## tetragonal MgZrGa₆ (space group P4/mmm, #123), V_Mg⁰, 32-atom cell, chemical potentials of the pure elements
PET-MAD-S 1.6 (machine-learned potential) results
formation energy: 0.20 eV

## orthorhombic Ga₇AlAs₈ (space group Fmm2, #42), In_Ga (site 2 of 3), substituted fraction x = 1/14
GGA-PBEsol results
calculated widest band gap in the vicinity of the Fermi level: 0.515 eV
calculated E_gap (HOMO-LUMO): 0.515 eV